Simulation summary

Calculations on Mo at the Σ13 (31-40)[0001] symmetric tilt grain boundary in hcp Ru (one solute atom per 0.83 nm²) with DFT-PBEsol (remark: only its sign in r2SCAN was checked against measurements) yield a Rice-Wang change in work of separation per solute atom, solute left in its as-cleaved position (negative if embrittling) of 0.29 eV.

With DFT-r2SCAN, we obtain for Cu at the Σ5 (310)[001] symmetric tilt grain boundary in fcc Rh (one solute atom per 0.91 nm²) (remark: only its sign was checked against measurements) a Rice-Wang change in work of separation per solute atom, solute left in its as-cleaved position (negative if embrittling) of -0.08 eV and a ΔW_sep per unit area, no solute redistribution after cleavage of -0.01 J m-2.

With DFT-PBEsol, we obtain for S on the Mo site at the (103)[010] symmetric tilt grain boundary in C11b MoSi2 (one solute atom per 0.99 nm²) (remark: not checked against measurements) a ΔW_sep per solute atom (Rice-Wang), solute at the most stable site of either fracture surface, negative for embrittlement of -4.81 eV.

Calculations on C at the Cu(111)/Ta-terminated rock-salt TaN(111) coincidence interface (one solute atom per 0.72 nm², matched at 13:9 surface cells, rotated by 13.9°, TaN strained by -2.3% and -2.3%) with RPBE (remark: the same calculation in r2SCAN missed its lab check; an idealized interface, with no sites tried inside the TaN; the partner has distorted; the conductor would break within itself first) yield a ΔW_sep per solute atom (Rice-Wang), solute on the TaN fracture surface, negative for embrittlement of -1.20 eV.

With DFT-PBEsol, we obtain for interstitial N at the Σ5 (310)[001] STGB in L1_2-ordered Al3Sc (one solute atom per 1.06 nm²) (remark: not checked against measurements) a Rice-Wang change in work of separation per solute atom, solute left in its as-cleaved position (negative if embrittling) of 0.09 eV.

Calculations on an interstitial B atom at the coincidence interface formed by the NiAl(110) and Ru(0001) surfaces (one solute atom per 0.93 nm², matched at 8:15 surface cells, rotated by 30°, Ru strained by -0.2% and -2.2%) with DFT-PBEsol (remark: the same calculation in r2SCAN missed its lab check; an idealized interface, with no sites tried inside the Ru; the conductor would break within itself first) yield a Rice-Wang change in cleavage work per impurity atom (negative when embrittling), impurity left on the Ru side of the cleaved interface of 0.33 eV.

Calculations on the C-doped coincidence interface between Ru(0001) and Ti(0001) (one solute atom per 1.01 nm², matched at 16:13 surface cells, rotated by 13.9°, Ti strained by 2.2% and 2.2%) with DFT-PBEsol (remark: the same calculation in r2SCAN missed its lab check; an idealized interface, with no sites tried inside the Ti; a lower, rearranged form isn't counted; the conductor would break within itself first) yield a Rice-Wang change in cleavage work per impurity atom (negative when embrittling), impurity left on the Ru side of the cleaved interface of 0.47 eV.

With DFT-r2SCAN, we obtain for H at the Rh(111)/TiN(111) coincidence interface with Ti-terminated TiN (one solute atom per 1.00 nm², matched at 16:13 surface cells, rotated by 13.9°, TiN strained by -0.4% and -0.4%) (remark: this method missed its lab check; an idealized interface, with no sites tried inside the TiN; the conductor would break within itself first) a ΔW_sep per solute atom (Rice-Wang), solute on the TiN fracture surface, negative for embrittlement of -1.30 eV and a segregation-induced change in W_sep per unit area (solute staying on the TiN fracture surface) of -0.21 J m-2.

With DFT-r2SCAN, we obtain for the Cl-doped Σ7(111) twist grain boundary in fcc Cu (one solute atom per 1.16 nm²) (remark: only its sign was checked against measurements) a ΔW_sep per solute atom (Rice-Wang), solute at the most stable site of either fracture surface, negative for embrittlement of -3.21 eV and a ΔW_sep per unit area with the solute on its preferred fracture surface, at the most stable site of -0.44 J m-2.

With DFT-r2SCAN, we obtain for F at the Σ9 (221)[1-10] symmetric tilt grain boundary in bcc Mo (one solute atom per 0.89 nm²) (remark: only its sign was checked against measurements) a Rice-Wang change in work of separation per solute atom, solute left in its as-cleaved position (negative if embrittling) of -2.46 eV and a ΔW_sep per unit area, no solute redistribution after cleavage of -0.44 J m-2.

Calculations on Cl substituting for Si at the metastable form of the coincidence interface of Si-terminated NiSi2(111) with O-terminated α-quartz SiO2(0001) (one solute atom per 0.88 nm², matched at 7:4 surface cells, rotated by 19.1°, SiO2 strained by 2.4% and 2.4%) with DFT-r2SCAN (remark: this method missed its lab check; an idealized interface, with no sites tried inside the SiO2; the partner has distorted; the clean interface may be only metastable; the conductor would break within itself first; the fracture surfaces are metastable; the bare oxygen-rich face may have a lower form) yield a ΔW_sep per solute atom (Rice-Wang), solute on the NiSi2 fracture surface, negative for embrittlement of -1.62 eV and a segregation-induced change in W_sep per unit area (solute staying on the NiSi2 fracture surface) of -0.30 J m-2.

Calculations on interstitial N at the coincidence interface of tetragonal MoSi2(110) with N-terminated WC-type TaN(0001) (one solute atom per 0.71 nm², matched at 4:9 surface cells, rotated by 0.1°, TaN strained by 2.8% and 2.5%) with DFT-PBEsol (remark: the same calculation in r2SCAN missed its lab check; an idealized interface, with no sites tried inside the TaN; the fracture surfaces are metastable) yield a ΔW_sep per solute atom (Rice-Wang), solute on the TaN fracture surface, negative for embrittlement of 1.88 eV.

With DFT-PBEsol, we obtain for the Σ3 (111)[1-10] symmetric tilt CSL boundary in CsCl-type NiAl with Al substituted by S (one solute atom per 0.57 nm²) (remark: not checked against measurements) a Rice-Wang change in work of separation per solute atom, solute left in its as-cleaved position (negative if embrittling) of -1.65 eV.

With DFT-PBEsol, we obtain for B at the coincidence interface of Cu(111) with β-Si3N4(0001) (one solute atom per 0.50 nm², matched at 9:1 surface cells, rotated by 0°, Si3N4 strained by -0.3% and -0.3%) (remark: the same calculation in r2SCAN missed its lab check; an idealized interface, with no sites tried inside the Si3N4; the fracture surfaces are metastable; the conductor would break within itself first; includes a transfer of charge that parted faces wouldn't have) a ΔW_sep per solute atom (Rice-Wang), solute on the Si3N4 fracture surface, negative for embrittlement of -1.90 eV.

Calculations on Ti substituting for Co at the coincidence interface of Si-terminated CoSi2(111) with Ta-terminated WC-type TaN(0001) (one solute atom per 0.86 nm², matched at 7:12 surface cells, rotated by 10.9°, TaN strained by -2.2% and -2.2%) with DFT-PBEsol (remark: the same calculation in r2SCAN missed its lab check; an idealized interface, with no sites tried inside the TaN; the conductor would break within itself first) yield a ΔW_sep per solute atom (Rice-Wang), solute on the TaN fracture surface, negative for embrittlement of 1.59 eV.

With RPBE, we obtain for H_i at the CoSi2(111)/3C-SiC(111) CSL interface (both surfaces Si-terminated) (one solute atom per 1.10 nm², matched at 9:13 surface cells, rotated by 13.9°, SiC strained by 1.5% and 1.5%) (remark: the same calculation in r2SCAN missed its lab check; an idealized interface, with no sites tried inside the SiC) a ΔW_sep per solute atom (Rice-Wang), solute on the CoSi2 fracture surface, negative for embrittlement of -0.27 eV.